* tetragonal Ca2Pd6As2P3 in I4/mmm: DFT-r2SCAN interband part of Im ε(ω) at a photon energy of 3 eV 7.1, interband part of Im ε(ω) at a photon energy of 5 eV 6.2
* hexagonal LaRu3B2 in P6/mmm: DFT-r2SCAN interband part of Im ε(ω) at a photon energy of 3 eV 17, interband part of Im ε(ω) at a photon energy of 5 eV 9.0